formula, system, theory, remark, "barrier to diffusion (highest point of the easiest path through the glass, relative to the lowest site, median over 5 cells) [eV]"
non-crystalline GeSe2, one NH3 molecule, r2SCAN on r2SCAN+rVV10 geometries, "not checked against measurements; a learned potential made the glass; in some cells a lower path may be missing, or counted from a lower form of the glass, or the top is approximate, as no saddle converged, or one of the path's saddles is unconfirmed, so the barrier may be too low", 0.98